Calculations on a 2D sheet of Sn₂InSbTe₅ [Cmc2₁, orthorhombic] (N = 2 layers) with vdW-DF-C09 yield a hole mass (harmonic mean over directions) of 0.361 m_e.
With r2SCAN, we obtain for Co₂AgCu₂ [R3̄m, rhombohedral] a lattice constant a of 2.604 Å and a lattice constant c of 31.84 Å.
Calculations on the neutral point defect V_Sc (site 1 of 3) in Sc₇P₃ [P6₃mc, hexagonal] (cell size N_atoms = 40) with r2SCAN yield a density of states within about 0.4 eV of the Fermi level of 0.877 states/eV per atom.
Calculations on the Rh₅Zn₄Si(1 0 1) surface [P4/mmm, tetragonal] (t_film = 11.6 Å) with HSE06 yield a density of states within about 0.2 eV of the Fermi level of 0.296 states/eV per atom.
With HSEsol, we obtain for the Li₂Ba₂ThS₅(1 0 0) surface [C2/m, monoclinic] (t_film = 12.0 Å) a calculated smallest direct gap of 2.812 eV.
With HSE06, we obtain for the V₂MoO₆(1 0 1) surface [P4₂/mnm, tetragonal] (t_film = 8.1 Å) a calculated smallest direct gap of 0.434 eV.
With HSE06, we obtain for the point defect Cu_Pd (4-fold site) in Pd₃Te₄ [I4₁/amd, tetragonal] (1 of 12 replaced) (remark: doubtful: it includes the strain energy of another functional's geometry) a substitution energy of 0.73 eV.
Calculations on the point defect C_O in rutile lead dioxide (1 of 16 replaced) with LAK (remark: doubtful: it includes the strain energy of another functional's geometry) yield a substitution energy of 6.84 eV.
Calculations on Ca₄ZrPd₅ [P4/mmm, tetragonal] with mBEEF (remark: doubtful) yield a density of states within about 0.2 eV of the Fermi level of 0.380 states/eV per atom.
Calculations on the point defect S_Te (next to 1 Ga and 2 In) in InGa₇Te₂Se₆ [P1, triclinic] (1 of 4 replaced) with r2SCAN+D3(BJ) (remark: doubtful: it includes the strain energy of another functional's geometry) yield a substitution energy of -1.05 eV.
Calculations on a (0 1 0)-oriented surface of sodium carbide (NaC) [Immm, orthorhombic] (t_film = 10.8 Å) with HLE17 yield an electron affinity of 1.91 eV.
With HISS, we obtain for Pb₃SeTe₂ [C2/c, monoclinic] a calculated smallest direct gap of 1.153 eV.
With MACE-MPA-0 (machine-learned potential), we obtain for CsRb₃C₄O₄ [Amm2, orthorhombic] a formation energy of -0.93 eV per atom.
Calculations on Si substituting for As in CdSnPAs [I212121] (1 in 10) with r2SCAN (remark: doubtful) yield a substitution energy of 1.61 eV.
With r2SCAN, we obtain for the point defect Hf_Zr (14-fold site) in Zr₅Si₃ [Fmmm, orthorhombic] (1 of 20 replaced) a density of states within about 0.4 eV of the Fermi level of 0.902 states/eV per atom.
With r2SCAN, we obtain for the MoPt₃Pd₃(0001) surface [P6₃/m, hexagonal] (t_film = 4.5 Å) a density of states within about 0.2 eV of the Fermi level of 1.119 states/eV per atom.